Calculated properties

Formula & Space group & System & Method & Result \\
\hline
ordered Cd₀.₅Zn₀.₅Te & I4̄2d & light: sun, lifetime: 1, gap: HSE06, bands: semilocal & AMSET (on r2SCAN's bands) & μ_e in the photovoltaic cell 686.3 cm²/(V s); hole mobility in the cell 58.7 cm²/(V s) \\
Cd₃Be₂O₅ & Pca2₁ & - & r²SCAN & ΔH_f -1.91 eV/atom \\